harmonic transition-state theory on r2SCAN+rVV10//rev-vdW-DF2 gives SiH4* → SiH3* + H* on Ni/Si-terminated NiSi(111) with 1.7 preadsorbed CH2CHCH2 per nm² (cell cross-section 1.16 nm^2) (remark: the same calculation in rev-vdW-DF2 missed its lab check on clean surfaces' barriers; it may split as it lands) a log10 of the forward rate constant in s⁻¹ (200 °C) of 11.5, a log10 of the forward rate constant in s⁻¹ (300 °C) of 11.6 and a log10 of the forward rate constant in s⁻¹ (400 °C) of 11.7.
harmonic transition-state theory on rev-vdW-DF2 gives the reaction SiCl4* → SiCl3* + Cl* on Si-terminated NiSi2(111) precovered with 5.2 CH2CHCH2 per nm² (1.15 nm² cell) (remark: this method missed its lab check on clean surfaces' barriers; the surface itself rearranges; the layer has a lower arrangement that the search missed; the search may have missed a lower arrangement of the layer; the barrier may be too low, as DFT didn't follow the whole path; may be too fast, as any rise to the separated fragments isn't counted) a log10 of the forward rate constant in s⁻¹ (200 °C) of -10.1, a log10 of the forward rate constant in s⁻¹ (300 °C) of -6.0 and a log10 of the forward rate constant in s⁻¹ (400 °C) of -3.2.
harmonic transition-state theory on optB88-vdW//rev-vdW-DF2 gives the reaction Rh(acac)(cod)* → Rh(cyclo[CH2CH2CHCHCH2CHCHCH])(acac)* + H* on Rh(211) precovered with 11.2 H per nm² (1.78 nm² cell, acac: acetylacetonate, cod: 1,5-cyclooctadiene) (remark: the same calculation in rev-vdW-DF2 missed its lab check on clean surfaces' barriers; may be too fast, as any rise to the separated fragments isn't counted) a log10 of the forward rate constant in s⁻¹ (200 °C) of 3.8, a log10 of the forward rate constant in s⁻¹ (300 °C) of 5.4 and a log10 of the forward rate constant in s⁻¹ (400 °C) of 6.6.
harmonic transition-state theory on rev-vdW-DF2 predicts that decomposition of H2O* to OH* + H* on Ru/Si-terminated RuSi(110) in the CsCl structure type, preloaded with 13.4 O/nm² (cell cross-section 0.97 nm^2) (remark: this method missed its lab check on clean surfaces' barriers; the surface itself rearranges; the layer has a lower arrangement that the search missed; the layer rearranges into a higher form than its reference, and a lower one may exist; may include a further rebuilding of the surface) has a log10 of the forward rate constant in s⁻¹ (200 °C) of 2.3, a log10 of the forward rate constant in s⁻¹ (300 °C) of 4.2 and a log10 of the forward rate constant in s⁻¹ (400 °C) of 5.4.
harmonic transition-state theory on r2SCAN+rVV10//rev-vdW-DF2 predicts that the reaction Hf(NH3)F2* → HfF2* + NH3* on Hf/N-terminated HfN(100) (remark: the same calculation in rev-vdW-DF2 missed its lab check on barriers) has a log10 of the forward rate constant in s⁻¹ (200 °C) of 2.2, a log10 of the forward rate constant in s⁻¹ (300 °C) of 4.1, a log10 of the forward rate constant in s⁻¹ (400 °C) of 5.4 and a log10 of the backward rate constant in s⁻¹ (300 °C, per site at unit coverages) of 5.3.
harmonic transition-state theory on rev-vdW-DF2 gives the surface reaction H2* → 2 H* over the Al-terminated (100) plane of NiAl (remark: this method missed its lab check on barriers) a log10 of the forward rate constant in s⁻¹ (200 °C) of 8.2, a log10 of the forward rate constant in s⁻¹ (300 °C) of 8.5, a log10 of the forward rate constant in s⁻¹ (400 °C) of 8.7, a log10 of the backward rate constant in s⁻¹ (300 °C, per site at unit coverages) of 3.0 and a log10 of the reaction probability per collision from the gas (300 °C) of -2.7.
harmonic transition-state theory on r2SCAN+rVV10//rev-vdW-DF2 predicts that the reaction Al(CH3CH(CH2)CH3)(Me-amd)* → Al(Me-amd)* + CH3CH(CH2)CH3* on Al-terminated Ni2Al3(10-11) (Me-amd: N,N'-dimethylacetamidinate) (remark: the same calculation in rev-vdW-DF2 missed its lab check on barriers) has a log10 of the forward rate constant in s⁻¹ (200 °C) of -5.6, a log10 of the forward rate constant in s⁻¹ (300 °C) of -2.3, a log10 of the forward rate constant in s⁻¹ (400 °C) of 0.0 and a log10 of the backward rate constant in s⁻¹ (300 °C, per site at unit coverages) of -0.5.
harmonic transition-state theory on optB88-vdW//rev-vdW-DF2 gives the reaction CCHCHCHCHC* → 2 CHCHC* on Si/Ti-terminated C54-TiSi2(131) (axes a < b < c) (remark: the same calculation in rev-vdW-DF2 missed its lab check on barriers) a log10 of the forward rate constant in s⁻¹ (200 °C) of 1.8, a log10 of the forward rate constant in s⁻¹ (300 °C) of 3.8, a log10 of the forward rate constant in s⁻¹ (400 °C) of 5.2 and a log10 of the backward rate constant in s⁻¹ (300 °C, per site at unit coverages) of 0.8.
harmonic transition-state theory on rev-vdW-DF2 gives the bond-breaking step N2O* → NO* + nitrogen adatom on iridium (111) with a preadsorbed CO density of 7.8 nm⁻² (cell cross-section 1.03 nm^2) (remark: this method missed its lab check on clean surfaces' barriers; the layer rearranges into a higher form than its reference, and a lower one may exist; the barrier may be too high, as the path starts above the reactants' lowest state) a log10 of the forward rate constant in s⁻¹ (200 °C) of 7.1, a log10 of the forward rate constant in s⁻¹ (300 °C) of 8.2 and a log10 of the forward rate constant in s⁻¹ (400 °C) of 9.0.
harmonic transition-state theory on r2SCAN+rVV10//rev-vdW-DF2 gives the reaction ZrBr4* + Al* → ZrBr3* + AlBr* on Al-terminated D023-ZrAl3(110) (remark: the same calculation in rev-vdW-DF2 missed its lab check on barriers; the saddle is only one stage's, and another may be higher; the barrier may be too low, as DFT didn't follow the whole path; DFT didn't follow the whole path) a log10 of the forward rate constant in s⁻¹ (200 °C, per site at unit coverages) of 1.9, a log10 of the forward rate constant in s⁻¹ (300 °C, per site at unit coverages) of 3.8, a log10 of the forward rate constant in s⁻¹ (400 °C, per site at unit coverages) of 5.1 and a log10 of the backward rate constant in s⁻¹ (300 °C, per site at unit coverages) of 9.6.
harmonic transition-state theory on rev-vdW-DF2 gives H2O* + I* -> HI* + OH* on Mo/Si-terminated tetragonal MoSi2 (110) (remark: this method missed its lab check on barriers) a log10 of the forward rate constant in s⁻¹ (200 °C, per site at unit coverages) of 3.5, a log10 of the forward rate constant in s⁻¹ (300 °C, per site at unit coverages) of 4.9, a log10 of the forward rate constant in s⁻¹ (400 °C, per site at unit coverages) of 5.8 and a log10 of the backward rate constant in s⁻¹ (300 °C, per site at unit coverages) of 11.8.
harmonic transition-state theory on r2SCAN+rVV10//rev-vdW-DF2 gives CH3CH2CH3* → CH3CH2CH2* + H* on Al/Cu-terminated θ-CuAl2(101) (remark: the same calculation in rev-vdW-DF2 missed its lab check on barriers) a log10 of the forward rate constant in s⁻¹ (200 °C) of -2.6, a log10 of the forward rate constant in s⁻¹ (300 °C) of -0.1, a log10 of the forward rate constant in s⁻¹ (400 °C) of 1.6, a log10 of the backward rate constant in s⁻¹ (300 °C, per site at unit coverages) of -0.5 and a log10 of the reaction probability per collision from the gas (300 °C) of -12.8.
harmonic transition-state theory on RPBE//rev-vdW-DF2 predicts that the elementary step Al(C2H5)3* → Al(C2H5)2* + C2H5* on Al3Sc(111) (Al/Sc termination) precovered with 6.9 Br per nm² (cell cross-section 1.16 nm^2) (remark: may be too fast, as any rise to the separated fragments isn't counted; the reactant is unbound in this method, so this means little) has a log10 of the forward rate constant in s⁻¹ (200 °C) of 0.4, a log10 of the forward rate constant in s⁻¹ (300 °C) of 2.5 and a log10 of the forward rate constant in s⁻¹ (400 °C) of 3.9.
harmonic transition-state theory on r2SCAN+rVV10//rev-vdW-DF2 gives the surface reaction SiH2Cl2* → SiH2Cl* + Cl* on silicon-terminated CoSi2(111) precovered with 0.7 iPr-dad/nm² (1.49 nm² cell, iPr-dad: 1,4-diisopropyl-1,4-diazabutadiene) (remark: the same calculation in rev-vdW-DF2 missed its lab check on clean surfaces' barriers) a log10 of the forward rate constant in s⁻¹ (200 °C) of 5.1, a log10 of the forward rate constant in s⁻¹ (300 °C) of 6.3, a log10 of the forward rate constant in s⁻¹ (400 °C) of 7.1, a log10 of the backward rate constant in s⁻¹ (300 °C, per site at unit coverages) of -2.6 and a log10 of the reaction probability per collision from the gas (300 °C, if the layer doesn't block it) of -5.9.
harmonic transition-state theory on rev-vdW-DF2 predicts that the reaction Pt(CH3)2(CO)2* → Pt(CH3)(CO)2* + CH3* on Si-terminated PtSi(011) (axes b < a < c) precovered with 5.7 I per nm² (cell cross-section 1.58 nm^2) (remark: this method missed its lab check on clean surfaces' barriers; the surface itself rearranges; the layer rearranges into a higher form than its reference, and a lower one may exist; may be too fast, as any rise to the separated fragments isn't counted) has a log10 of the forward rate constant in s⁻¹ (200 °C) of -6.6, a log10 of the forward rate constant in s⁻¹ (300 °C) of -3.5, a log10 of the forward rate constant in s⁻¹ (400 °C) of -1.3 and a log10 of the reaction probability per collision from the gas (300 °C, if the layer doesn't block it) of -17.3.
harmonic transition-state theory on optB88-vdW//rev-vdW-DF2 gives the dissociation of adsorbed Al(CH3)2Cl into adsorbed Al(CH3)2 and Cl on Al/Co-terminated CoAl(110) with 14.3 preadsorbed Al atoms per nm² (cell cross-section 0.91 nm^2) (remark: the same calculation in rev-vdW-DF2 missed its lab check on clean surfaces' barriers; it may split as it lands; further bonds break past the saddle) a log10 of the forward rate constant in s⁻¹ (200 °C) of 10.4, a log10 of the forward rate constant in s⁻¹ (300 °C) of 10.8 and a log10 of the forward rate constant in s⁻¹ (400 °C) of 11.2.
harmonic transition-state theory on rev-vdW-DF2 gives the surface reaction RuH2(PF3)4(a) → RuH(PF3)4(a) + H(a) on the Al termination of RuAl(100) in the presence of 14.9 preadsorbed Al atoms per nm² (cell cross-section 1.61 nm^2) (remark: this method missed its lab check on clean surfaces' barriers; the layer is metastable; may be too fast, as any rise to the separated fragments isn't counted) a log10 of the forward rate constant in s⁻¹ (200 °C) of 11.5, a log10 of the forward rate constant in s⁻¹ (300 °C) of 11.8, a log10 of the forward rate constant in s⁻¹ (400 °C) of 12.0 and a log10 of the reaction probability per collision from the gas (300 °C) of -1.0.
harmonic transition-state theory on r2SCAN+rVV10//rev-vdW-DF2 gives the reaction NH3* → NH2* + H* on Mo(321) precovered with 1.2 PhEt per nm² (1.67 nm² cell, PhEt: ethylbenzene) (remark: the same calculation in rev-vdW-DF2 missed its lab check on clean surfaces' barriers) a log10 of the forward rate constant in s⁻¹ (200 °C) of 7.8, a log10 of the forward rate constant in s⁻¹ (300 °C) of 8.5, a log10 of the forward rate constant in s⁻¹ (400 °C) of 9.0 and a log10 of the backward rate constant in s⁻¹ (300 °C, per site at unit coverages) of -5.8.
harmonic transition-state theory on optB88-vdW//rev-vdW-DF2 gives the reaction Hf(MeCp)* → Hf(cyclo[C(CH2)CHCHCHCH])* + H* on Si-terminated HfSi(210) (axes b < c < a) (remark: the same calculation in rev-vdW-DF2 missed its lab check on barriers; the barrier may be too low, as DFT didn't follow the whole path) a log10 of the forward rate constant in s⁻¹ (200 °C) of 5.4, a log10 of the forward rate constant in s⁻¹ (300 °C) of 6.5, a log10 of the forward rate constant in s⁻¹ (400 °C) of 7.4 and a log10 of the backward rate constant in s⁻¹ (300 °C, per site at unit coverages) of 7.2.
harmonic transition-state theory on optB88-vdW//rev-vdW-DF2 predicts that the reaction O2* → 2 O* on Ru(10-15) precovered with 0.6 cymene per nm² (1.69 nm² cell, cymene: p-cymene) (remark: the same calculation in rev-vdW-DF2 missed its lab check on clean surfaces' barriers; an adsorbed state may be short-lived; it may split as it lands; the search may have missed a lower arrangement of the layer) has a log10 of the forward rate constant in s⁻¹ (200 °C) of 12.3, a log10 of the forward rate constant in s⁻¹ (300 °C) of 12.4 and a log10 of the forward rate constant in s⁻¹ (400 °C) of 12.5.
harmonic transition-state theory on optB88-vdW//rev-vdW-DF2 gives the reaction TaBr* → Ta* + Br* on Si-terminated TaSi2(10-12) precovered with 3.9 Cl per nm² (1.53 nm² cell) (remark: the same calculation in rev-vdW-DF2 missed its lab check on clean surfaces' barriers; the layer rearranges into a higher form than its reference, and a lower one may exist; only an estimate, as no saddle converged) a log10 of the forward rate constant in s⁻¹ (200 °C) of -7.5, a log10 of the forward rate constant in s⁻¹ (300 °C) of -4.1 and a log10 of the forward rate constant in s⁻¹ (400 °C) of -1.7.
harmonic transition-state theory on RPBE//rev-vdW-DF2 predicts that splitting of chemisorbed CH3NH2 into adsorbed CH3NH and a hydrogen adatom on Si-terminated Mo5Si3(110) has a log10 of the forward rate constant in s⁻¹ (200 °C) of 4.3, a log10 of the forward rate constant in s⁻¹ (300 °C) of 5.7, a log10 of the forward rate constant in s⁻¹ (400 °C) of 6.7, a log10 of the backward rate constant in s⁻¹ (300 °C, per site at unit coverages) of -1.3 and a log10 of the reaction probability per collision from the gas (300 °C) of -8.2.
harmonic transition-state theory on rev-vdW-DF2 gives the reaction SiH3N(CH3)2* → N(CH3)2* + SiH3* on Ni-terminated δ-Ni2Si(100) (axes b < a < c) precovered with 13.4 Si per nm² (cell cross-section 1.05 nm^2) (remark: this method missed its lab check on clean surfaces' barriers; the surface itself rearranges; may be too fast, as any rise to the separated fragments isn't counted) a log10 of the forward rate constant in s⁻¹ (200 °C) of 7.5, a log10 of the forward rate constant in s⁻¹ (300 °C) of 8.4, a log10 of the forward rate constant in s⁻¹ (400 °C) of 9.0 and a log10 of the reaction probability per collision from the gas (300 °C) of -1.7.
harmonic transition-state theory on RPBE//rev-vdW-DF2 predicts that the surface dissociation step CH2CC* + * → CHCC* + H* on Si/Ti-terminated Ti5Si3(0001) (remark: the program warned about an electronic state) has a log10 of the forward rate constant in s⁻¹ (200 °C) of 2.7, a log10 of the forward rate constant in s⁻¹ (300 °C) of 4.5, a log10 of the forward rate constant in s⁻¹ (400 °C) of 5.7 and a log10 of the backward rate constant in s⁻¹ (300 °C, per site at unit coverages) of -4.4.
harmonic transition-state theory on rev-vdW-DF2 gives the reaction MoO2Cl2* → MoO2Cl* + Cl* on Si-terminated Mo3Si(110) precovered with 11.8 O per nm² (1.35 nm² cell) (remark: this method missed its lab check on clean surfaces' barriers; the surface itself rearranges; the layer rearranges into a higher form than its reference, and a lower one may exist; it may split as it lands; the layer has a lower arrangement that the search missed) a log10 of the forward rate constant in s⁻¹ (200 °C) of 7.1, a log10 of the forward rate constant in s⁻¹ (300 °C) of 8.0 and a log10 of the forward rate constant in s⁻¹ (400 °C) of 8.6.
harmonic transition-state theory on optB88-vdW//rev-vdW-DF2 gives the CH3CHCH2* → CH3CCH2* + H* step on the (001) face of Al/Cu-terminated η2-CuAl, indexed with b < c < a (remark: the same calculation in rev-vdW-DF2 missed its lab check on barriers) a log10 of the forward rate constant in s⁻¹ (200 °C) of 1.7, a log10 of the forward rate constant in s⁻¹ (300 °C) of 3.8, a log10 of the forward rate constant in s⁻¹ (400 °C) of 5.2, a log10 of the backward rate constant in s⁻¹ (300 °C, per site at unit coverages) of 8.0 and a log10 of the reaction probability per collision from the gas (300 °C) of -2.0.
harmonic transition-state theory on optB88-vdW//rev-vdW-DF2 gives the reaction Ni(iPr-dad)2* + O* → Ni(CH3CH(CH3)NCHCHNC(CH3)CH3)(iPr-dad)* + OH* on Ni(111) (iPr-dad: 1,4-diisopropyl-1,4-diazabutadiene) (remark: the same calculation in rev-vdW-DF2 missed its lab check on barriers) a log10 of the forward rate constant in s⁻¹ (200 °C, per site at unit coverages) of 3.1, a log10 of the forward rate constant in s⁻¹ (300 °C, per site at unit coverages) of 4.7 and a log10 of the forward rate constant in s⁻¹ (400 °C, per site at unit coverages) of 5.9.
harmonic transition-state theory on optB88-vdW//rev-vdW-DF2 gives AlH2(Cp)* → AlH2* + (Cp)* on Al/Ir-terminated IrAl(110) (remark: the same calculation in rev-vdW-DF2 missed its lab check on barriers; a bond is so stretched that an adsorbate may be little more than its pieces; an adsorbate's ring lies on the surface, and has nearly left its metal; the barrier may be far too high, as the path may not begin at the reactant's lowest pose) a log10 of the forward rate constant in s⁻¹ (200 °C) of -3.1, a log10 of the forward rate constant in s⁻¹ (300 °C) of -0.4 and a log10 of the forward rate constant in s⁻¹ (400 °C) of 1.6.
harmonic transition-state theory on r2SCAN+rVV10//rev-vdW-DF2 gives the reaction SiHCl3* → SiHCl2* + Cl* on Si-terminated IrSi(011) (axes b < a < c) precovered with 3.8 PF3 per nm² (1.57 nm² cell) (remark: the same calculation in rev-vdW-DF2 missed its lab check on clean surfaces' barriers; a lower path, on which other bonds change too, may exist; may be too fast, as any rise to the separated fragments isn't counted) a log10 of the forward rate constant in s⁻¹ (200 °C) of -0.6, a log10 of the forward rate constant in s⁻¹ (300 °C) of 1.6, a log10 of the forward rate constant in s⁻¹ (400 °C) of 3.1 and a log10 of the reaction probability per collision from the gas (300 °C, if the layer doesn't block it) of -11.3.